MoF6 adsorbed on hydroxylated β-Ga2O3(010), with 5.8 terminal OH and 5.8 bridging OH per nm², coverage 0.73 per nm², reacted: split into MoOF5 (with O from the surface, on Ga) and F (on Ga), 1 Mo-F bond opened by rev-vdW-DF2//r2SCAN+rVV10 (remark: not checked against measurements; other products may be lower) => reactive chemisorption energy, gas-phase reference (negative = exothermic) -1.18 eV
breaking of the Hf-O bond in a cluster model of HfO<sub>2</sub>, Hf(OH)<sub>3</sub>-OHf(OH)<sub>3</sub>, on reaction with HF in the aqueous phase, 4 further explicit waters, etchant at 1 mol/L, a path on which the metal first binds the new group by PBE0-D3(BJ)/SMD//B3LYP-D4 (remark: this method missed its lab check; the metal has fewer neighbors than in many solids, so may react far more easily than its film; the metal may hold too few waters; ωB97M-V's barriers on metals are below measured ones; forms with a further bridge, which can be much lower, were left out) => Gibbs free energy barrier at 25 °C (largest rise from the reactants or any preceding minimum) 48.4 kJ mol⁻¹, log10 k (Eyring, per bond, k in s⁻¹, 25 °C, 1 M etchant) 4.3
bixbyite In<sub>2</sub>O<sub>3</sub>, pair made of a substitutional Mo impurity at the In site and interstitial O, in its lowest form at each charge by DD-r2SCAN (remark: not checked against measurements) => lowest eigenvalue of the elastic dipole tensor in charge state +1, with the Fermi level at the VBM (positive for lattice expansion) -2.4 eV, middle eigenvalue of the elastic dipole tensor, charge state +1, E<sub>F</sub> at the valence band maximum (positive for lattice expansion) 3.1 eV, maximum eigenvalue of the elastic dipole tensor P<sub>ij</sub> for q = +1 and E<sub>F</sub> = E<sub>VBM</sub> (positive = expansive) 5.4 eV
short-circuited NiAl(001)/wz-Ga<sub>0.67</sub>Sc<sub>0.33</sub>N(0001)/NiAl(001) heterostructure with each electrode terminated by its Al plane, 8 cation planes thick, ordered alloy with zigzag chains of the rarer cation, CsCl-type NiAl strained to fit the film, abrupt single-domain model by r2SCAN+rVV10 (remark: not checked against measurements) => principal strain ε<sub>min</sub> of the electrode constrained to the film lattice (negative if compressive) 0.2 %, higher principal epitaxial strain of the electrode on the film (tensile positive) 4.1 %
splitting of Ti(CH<sub>2</sub>)Cl<sub>3</sub>* into TiCl<sub>3</sub>* + CH<sub>2</sub>* on the mixed silicon/titanium-terminated Ti<sub>5</sub>Si<sub>3</sub>(0001) surface by optB88-vdW//rev-vdW-DF2 (remark: the same calculation in rev-vdW-DF2 missed its lab check; the program warned about an electronic state) => intrinsic activation energy of the surface step, from the adsorbed reactant 0.11 eV
single interstitial Co atom in a-Al<sub>2</sub>SiO<sub>5</sub>, charge -1, mean over cells' lowest sites by DFT-r2SCAN (remark: a learned potential made the glass) => net atomic charge of Co from Bader analysis 0.61 e, total spin moment M<sub>tot</sub> 2 μB
amorphous InGaZnO<sub>4</sub> with 6.9 OH/nm², band of the Si-Cl stretch of Cl bonded to Si (mixed with the Si-Si stretch of Si bonded to three Cl and Si; the higher in wavenumber of 2 such; one mode per cell) at the reacting site after the step O-Si(SiCl3)Cl2* + H2O → O-Si(SiCl3)Cl(OH)* + HCl (earlier: Si2Cl6 binds at O-H and loses Cl as HCl; SiCl3 = trichlorosilyl), 1.2 nm² cell by r2SCAN+rVV10 (remark: one small patch, and a learned potential made the glass; the product may have lower forms) => d<sub>avg</sub> of the bonds involved in the stretching mode 2.043 Å, longitudinal interatomic force constant (Cartesian IFC) of the bond 15.6 eV/Å², fraction of the band's vibrational character from the assigned motion 43 %
initially bare rutile SnO2(110), after adsorbing 3.1 HBr per nm², removal of one surface atom as H2O(g), 1.29 nm² cell by RPBE//r2SCAN+rVV10 (remark: not checked against measurements; an upper bound; sensitive to the slab's thickness) => energy cost of removal at the easiest site found, with any ligands abstracted from the surface 1.44 eV
perfect crystal of hcp Ru, pulled normal to (10-13) at 0 K with the lateral lattice held and no shear, in its smallest cell, which allows no slip, tension positive by DFT-r2SCAN => axial stress at an applied strain of 0% -0.1 GPa, axial stress at an applied strain of 3% 16.9 GPa, axial stress at an applied strain of 6% 29.6 GPa, axial stress at an applied strain of 9% 38.2 GPa, axial stress at an applied strain of 12% 40.7 GPa, axial stress at an applied strain of 12.75% 40.2 GPa
reaction SiF<sub>3</sub>-SiH<sub>2</sub>OH + H2O (Si-Si cleavage, aqueous, Si cluster model), 3 further explicit waters, in pure water, associative path by PBE0-D3(BJ)/SMD//B3LYP-D4 (remark: this method missed its lab check) => Gibbs free energy of association of the separated reactants into the reactant complex at 25 °C 15.6 kJ mol⁻¹, relative Gibbs energy of TS1 (Si-O bond forming and H transfer, 25 °C, separated reactants taken as zero) 30.7 kJ mol⁻¹, free energy of intermediate 1 (adduct) at 25 °C with respect to the separated reactants 4.7 kJ mol⁻¹, ΔG<sub>TS2</sub> (Si-Si breaking, T = 25 °C, relative to the free reactants) 93.0 kJ mol⁻¹, free energy of intermediate 2, with the bond cleaved and a new group on the centre, relative to the isolated reactants at 25 °C 68.1 kJ mol⁻¹, Gibbs free energy change at 25 °C from the separated reactants to the third transition state (2 H transfers) 92.2 kJ mol⁻¹
Si<sub>0.5</sub>Ge<sub>0.5</sub>(100) with coadsorbed OH (on every dimer Si) and H (on every dimer Ge) in an alternating-side pattern along the row, etch step (*GeH)(*Si)2Si(OH) + HF(g) + HF(g) → (*GeH)(*Si)2SiF + HF(g) + H2O(g) (HF replacing OH, with a second HF as the proton's relay), at the Si that starts bonded to O at 1.66, Si at 2.35, Si at 2.36 and Ge at 2.47 Å, whose 1.66 Å bond breaks, 1.22 nm² cell by r2SCAN+rVV10 (remark: one random arrangement of the alloy) => Si-F distance at the transition state (a bond that the reaction forms) 2.16 Å, F-H distance at the transition state (a bond that the reaction forms) 1.12 Å, O-H distance at the transition state (a bond that the reaction forms) 1.04 Å, F-H bond length at the saddle point, shorter of two broken bonds 1.16 Å, transition-state F-H bond length, longer of the two bonds broken 1.47 Å, scissile Si–O bond length in the transition structure 1.86 Å
(111) surface of germanium with every outermost atom terminated by a single hydrogen atom, etch step (*Ge)GeHCl2 → *GeCl + GeHCl(g) (GeHCl leaving), 1.25 nm² cell by HSE06-D3(BJ)//r2SCAN+rVV10 with a ωB97M-V cluster correction (remark: not checked against measurements) => energy change to the adsorbed products prior to desorption 1.11 eV
monoclinic HfO<sub>2</sub> (P2<sub>1</sub>/c), substitutional As impurity at the O site, threefold O site, charge +5, As relaxed off the site, like an interstitial beside a vacancy, no free-carrier scattering, 1e20 defects/cm³, averaged over directions by HSE06 (partly with r2SCAN force constants) + T-matrix and Boltzmann transport (remark: the same calculation in r2SCAN missed its lab check on dopants that give free carriers; the defect's scattering is probably a little low; the host's anharmonic force constants fit less well than usual) => lattice thermal conductivity at 300 K with a boundary scattering length of 20 nm 3.97 W m⁻¹ K⁻¹, lattice thermal conductivity at 300 K with a boundary scattering length of 100 nm 5.49 W m⁻¹ K⁻¹, lattice thermal conductivity at 300 K with a boundary scattering length of 1000 nm 7.43 W m⁻¹ K⁻¹
bulk SiGe (F-43m) in which 3.12% of the germanium sites are occupied by oxygen (impurity density 7.3×10²⁰ cm⁻³), ordered alloy, periodic array of neutral dopants, at the undoped r2SCAN lattice, site symmetry mm2 by DFT-r2SCAN (remark: not checked against measurements) => ratio of linear lattice strain to dopant concentration, ε/N -4.55 Å^3, calculated bandgap shift caused solely by the dopants' lattice strain -0.015 eV
bare Mo(110), band of the rock of CH3 bonded to N (2 modes per cell) at the reacting site after the step NMe2* → NMe* + CH3* (earlier: NMe2 is adsorbed alone), 1.1 nm² cell by DFT-PBEsol (remark: not checked against measurements; the product may have lower forms) => I<sub>IR</sub> per cell (E ⊥ surface) 0.0 km/mol
SiCl<sub>2</sub>I_ads → SiCl<sub>2</sub>_ads + I_ads on silicon-terminated Mo<sub>5</sub>Si<sub>3</sub>(110) by harmonic transition-state theory on optB88-vdW//rev-vdW-DF2 (remark: the same calculation in rev-vdW-DF2 missed its lab check on barriers; the saddle is mainly another motion than the bond's breaking) => log10 of the forward rate coefficient in s⁻¹ at 200 °C 11.4, log10 of the forward rate coefficient in s⁻¹ at 300 °C 11.6, log10 of the forward rate coefficient in s⁻¹ at 400 °C 11.8, log10 k<sub>b</sub> (s⁻¹ per site, unit coverages) at 300 °C 0.9